| compound | system | theory | remark | indium-115 quadrupolar coupling C_Q [MHz] |
|---|---|---|---|---|
| underdense amorphous InGaZnO4 of density 5.24 g/cm³ | In atom (bonded to 4 O at 2.04 to 2.12 Å), defect-free, quenched sample 1 | HSE06 on r2SCAN geometries | such values missed their lab check, which had only other elements; a learned potential made the glass | -239 |